First-principles data

Q: What does PBEsol give for Nb2 Ti1 (P-3m1, trigonal) (in the TiW2 lattice)?
A: The direction-averaged resistivity scaling figure of merit (ρ0λ) is 6.611 10⁻¹⁶ Ω m², the basal-plane ρλ is 7.448 10⁻¹⁶ Ω m², the ρ0 × λ (∥ c) is 5.398 10⁻¹⁶ Ω m², the Poisson's ratio (Voigt–Reuss–Hill average) is 0.403, the vL (polycrystal) is 5.802 km s⁻¹ and the speed of sound (shear waves, polycrystal) is 2.336 km s⁻¹.

Q: What does PBEsol give for N1 V1 W1 (R3m, rhombohedral)?
A: The direction-averaged resistivity scaling figure of merit (ρ0λ) is 9.030 10⁻¹⁶ Ω m², the basal-plane ρλ is 9.166 10⁻¹⁶ Ω m², the ρ0 × λ (∥ c) is 8.769 10⁻¹⁶ Ω m², the Poisson's ratio (Voigt–Reuss–Hill average) is 0.357, the vL (polycrystal) is 6.015 km s⁻¹ and the speed of sound (shear waves, polycrystal) is 2.836 km s⁻¹.